## Sc2TiZnO (space group P4/mmm)
DFT (r2SCAN) results
mean Bader atomic volume of scandium: 11.8 Å3
mean Bader atomic volume of titanium: 14.4 Å3
mean Bader atomic volume of zinc: 28.6 Å3
mean Bader atomic volume of oxygen: 11.0 Å3